Computed values

Formula & Space group & Case & Method & Cell volume per atom [Å³/atom] \\
\hline
GaAlN2 & P3m1 & +3.6% uniaxial strain along [1-100] & PBE & 11 \\
trigonal La₂YTi₃O₉ & P3̄m1, no. 164 & 6 GPa & PBE & 12 \\
Ti6Fe7Ga8Al8 & Fm-3m & - & PBE & 14 \\
Ru4GeSi3 & R3 & - & PET-OMat-S (machine-learned potential) & 14 \\